Computed values

Within r2SCAN+rVV10, a free-standing (100) film of 6 cation layers cut from antipolar orthorhombic (Pbca) HfO2 (indexed on a 10.0 × 5.2 × 5.0 Å cell, with 2 × (O replaced by NH) on each face per 26 Å² cell) (remark: not checked against measurements; the bare film is only metastable) is found to have an energy change from the bare film (per O replaced by NH, taking up NH3 and giving off H2O, negative if favorable) of 0.892 eV.
Within LDA on r2SCAN+rVV10 geometries, a free-standing (100) slab of nonpolar orthorhombic (Pbcn) Hf₀.₅Zr₀.₅O₂ with 6 cation layers (alternating Hf/Zr planes, 2 F substituting for each of 1 O per 30 Å² per side, indexed to a 4.9 × 5.7 × 5.2 Å cell) (remark: not checked against measurements; the bare film is only metastable) is found to have an energy change from the bare film (per O replaced by 2 F, taking up HF and giving off H2O, negative if favorable) of -2.873 eV.
a slab model of the orthorhombic Pca21 ZrO₂ (101) surface (free-standing, 8 cation layers) (polar c axis, 1×2 supercell, 3 F⁻ adsorbed on the positive surface and as many O replaced by F on the negative surface per 74 Å² cell) was studied in LDA on r2SCAN+rVV10 geometries (remark: not checked against measurements; includes the effect of the field from its faces' net charge; the bare film is only metastable), where its energy change from the bare film (per pair of charges put on the faces, taking up HF and giving off H2O, negative if favorable) equals -3.398 eV.